Formula, Space group, System, Method, Formation energy [eV]
Sc6Si2Te3Se, #2, "point defect Se_Te[0] (site 1 of 2), 36-atom supercell, referenced to the pure elements", MACE-MPA-0 (machine-learned potential), -0.78